{"formula": "MgMn₄O₈", "sg": "R-3m", "xc": "vdW-DF-C09", "density of states N(E) averaged over approximately EF ± 0.4 eV [states/eV per atom]": 0.380, "spin polarisation near the Fermi level [%]": -94.16, "maximum site-projected spin moment [Bohr magnetons]": 2.404}
{"formula": "Zn₃Al₅", "sg": "P2/m", "case": "Mg substituting for Zn (next to 8 Al and 4 Zn), substituted fraction x = 1/12", "xc": "LDA", "remark": "doubtful: the k-mesh, or the interpolation on it, may be too coarse", "density of states N(E) averaged over approximately EF ± 0.4 eV [states/eV per atom]": 0.322}
{"formula": "Ti₃CrN₄", "sg": "P4/mmm", "xc": "PBEsol", "density of states N(E) averaged over approximately EF ± 0.4 eV [states/eV per atom]": 0.438, "maximum site-projected spin moment [Bohr magnetons]": 2.053}
{"formula": "PtSeS", "sg": "P3m1", "case": "Sb substituting for S (site 2 of 3), 16.7% Sb doping", "xc": "LDA (VWN)", "density of states N(E) averaged over approximately EF ± 0.4 eV [states/eV per atom]": 0.239}
{"formula": "famatinite Cu₃SbS₄", "case": "Zn substituting for Cu (site 2 of 2), 16.7% Zn doping", "xc": "SCAN", "density of states N(E) averaged over approximately EF ± 0.4 eV [states/eV per atom]": 0.328}
{"formula": "Be₄PdZn", "sg": "F-43m", "case": "In substituting for Zn, substituted fraction x = 1/4", "xc": "PBE", "density of states N(E) averaged over approximately EF ± 0.4 eV [states/eV per atom]": 0.156}
{"formula": "Co₃Ag", "sg": "Pm-3m", "xc": "PBE", "density of states N(E) averaged over approximately EF ± 0.4 eV [states/eV per atom]": 1.219, "spin polarisation near the Fermi level [%]": -76.33, "shear modulus (VRH average) [GPa]": 79.27, "Young's modulus E in the Hill approximation [GPa]": 205.6, "maximum phonon frequency at Γ (simulation cell) [cm^-1]": 244.9, "maximum site-projected spin moment [Bohr magnetons]": 1.798}
{"formula": "LuNi₂B₂C", "sg": "I4/mmm", "case": "Cu substituting for Ni, 25% Cu doping", "xc": "r2SCAN", "remark": "doubtful: the average over energy may be far from the value at the Fermi level itself, and can even change the other way", "density of states N(E) averaged over approximately EF ± 0.4 eV [states/eV per atom]": 0.431}
{"formula": "Se₃S₅", "sg": "Cm", "xc": "rev-vdW-DF2", "density of states N(E) averaged over approximately EF ± 0.4 eV [states/eV per atom]": 0.467}
{"formula": "Nb3Co5Ni3", "sg": "Cm", "xc": "PBEsol", "density of states N(E) averaged over approximately EF ± 0.4 eV [states/eV per atom]": 1.181, "spin polarisation near the Fermi level [%]": -29.27, "maximum site-projected spin moment [Bohr magnetons]": 0.640}
{"formula": "CaMgCuS₃", "sg": "P-62m", "xc": "rev-vdW-DF2", "remark": "doubtful", "density of states N(E) averaged over approximately EF ± 0.4 eV [states/eV per atom]": 0.511}
{"formula": "ordered Hf₁.₅Zr₁.₅C₂N", "sg": "P321", "xc": "PBEsol", "density of states N(E) averaged over approximately EF ± 0.4 eV [states/eV per atom]": 0.302, "mixing energy relative to HfZrN₂ and HfZrC₂ in the P-6m2 structure [meV atom⁻¹]": 20.26}
{"formula": "Mn₄Co₃IrSi₄", "sg": "Pm", "xc": "r2SCAN+rVV10", "density of states N(E) averaged over approximately EF ± 0.4 eV [states/eV per atom]": 0.387, "spin polarisation near the Fermi level [%]": -29.42, "maximum site-projected spin moment [Bohr magnetons]": 3.275}
{"formula": "Hf₂Zr₂CN₃", "sg": "R-3m", "case": "W substituting for Zr, substituted fraction x = 1/8", "xc": "rev-vdW-DF2", "density of states N(E) averaged over approximately EF ± 0.4 eV [states/eV per atom]": 0.259}
{"formula": "corundum-type Ti2O3", "sg": "R-3c", "xc": "LAK", "remark": "doubtful", "density of states N(E) averaged over approximately EF ± 0.4 eV [states/eV per atom]": 0.353}
{"formula": "ordered W₀.₅Mo₀.₅Al₅", "sg": "P312", "case": "neutral Al vacancy (site 5 of 5), calculated in a cell of 36 atoms", "xc": "r2SCAN", "density of states N(E) averaged over approximately EF ± 0.4 eV [states/eV per atom]": 0.252}
{"formula": "LaPt₅", "sg": "P6/mmm", "xc": "r2SCAN", "density of states N(E) averaged over approximately EF ± 0.4 eV [states/eV per atom]": 0.612}
{"formula": "antiperovskite La₃InC", "case": "S substituting for C, 25% S doping", "xc": "PBE", "density of states N(E) averaged over approximately EF ± 0.4 eV [states/eV per atom]": 0.651}
{"formula": "TaNb₂Co₃", "sg": "P4/mmm", "case": "Zr substituting for Nb, substituted fraction x = 1/8", "xc": "r2SCAN", "density of states N(E) averaged over approximately EF ± 0.4 eV [states/eV per atom]": 0.473, "spin polarisation near the Fermi level [%]": 45.74, "net spin magnetic moment per cell [Bohr magnetons]": 21.78, "maximum site-projected spin moment [Bohr magnetons]": 1.691}
{"formula": "GaAlNAs", "sg": "P3m1", "xc": "PBE", "density of states N(E) averaged over approximately EF ± 0.4 eV [states/eV per atom]": 0.139}
{"formula": "Mo₃NiB₃", "sg": "Cmcm", "xc": "PBEsol", "density of states N(E) averaged over approximately EF ± 0.4 eV [states/eV per atom]": 0.386}
{"formula": "TiSn2Se6", "sg": "R-3", "case": "neutral Sn-on-Se antisite, 36-atom cell", "xc": "optB88-vdW", "density of states N(E) averaged over approximately EF ± 0.4 eV [states/eV per atom]": 0.346}
{"formula": "In₂GaNAs₂", "sg": "P3m1", "case": "neutral N antisite on the As site (next to 4 In), calculated in a cell of 24 atoms", "xc": "r2SCAN", "remark": "doubtful", "density of states N(E) averaged over approximately EF ± 0.4 eV [states/eV per atom]": 0.092}
{"formula": "bcc Ba", "experiment": "shear modulus = 4.8 GPa (bcc (A2), 298 K), Young's modulus = 12.7 GPa (bcc), C11 = 12.6 GPa (single crystal), C12 = 8 GPa (single crystal), C44 = 9.5 GPa (single crystal)", "xc": "r2SCAN", "density of states N(E) averaged over approximately EF ± 0.4 eV [states/eV per atom]": 1.417, "shear modulus (VRH average) [GPa]": 6.16, "Young's modulus E in the Hill approximation [GPa]": 14.88, "elastic constant C11 [GPa]": 12.97, "elastic constant C12 [GPa]": 6.29, "elastic constant C44 [GPa]": 9.26}
{"formula": "Y₃InP₄", "sg": "Pm-3m", "case": "neutral P vacancy (next to 2 In and 4 Y), calculated in a cell of 32 atoms", "xc": "optB88-vdW", "density of states N(E) averaged over approximately EF ± 0.4 eV [states/eV per atom]": 0.254}
{"formula": "WAs", "sg": "P6₃mc", "xc": "LDA", "density of states N(E) averaged over approximately EF ± 0.4 eV [states/eV per atom]": 0.949}
{"formula": "Ta2Mo2SSe7", "sg": "P3m1", "case": "As substituting for Se (site 4 of 7), 4.76% As", "xc": "LDA", "remark": "doubtful", "density of states N(E) averaged over approximately EF ± 0.4 eV [states/eV per atom]": 0.458}
{"formula": "Ta₂Nb₄CN₂", "sg": "C2", "xc": "PBEsol", "density of states N(E) averaged over approximately EF ± 0.4 eV [states/eV per atom]": 0.353}
{"formula": "η2-AlCu", "sg": "C2/m", "case": "Co substituting for Cu (site 3 of 3), substituted fraction x = 1/15", "xc": "PBE", "density of states N(E) averaged over approximately EF ± 0.4 eV [states/eV per atom]": 0.226}
{"formula": "TaPtSe₄", "sg": "P-3m1", "case": "neutral Pt self-interstitial, calculated in a cell of 24 atoms", "xc": "rev-vdW-DF2", "density of states N(E) averaged over approximately EF ± 0.4 eV [states/eV per atom]": 0.414}
{"formula": "NbSiC₂", "sg": "R3m", "case": "Al substituting for Si, 14.3% Al doping", "xc": "PBE", "density of states N(E) averaged over approximately EF ± 0.4 eV [states/eV per atom]": 0.372}
{"formula": "Nb₄C₅", "sg": "I4/m", "xc": "PW91", "density of states N(E) averaged over approximately EF ± 0.4 eV [states/eV per atom]": 0.399}